First-principles data

Compound & System & Functional & Remark & net unpaired spin inside the atomic Voronoi polyhedron [electrons] \\
\hline
silicon (Si) & Zn(Si)–Zn(Si) center, charge +1, spin 1/2, about C2h symmetry, nucleus: Si with 4 Si at 2.33 to 2.36 Å, 3.81 Å from the atom with the most spin, mean of 4 alike & r²SCAN on HSE06 geometries & probably depends on the cell's size; sensitive to the k-mesh & 0.011 \\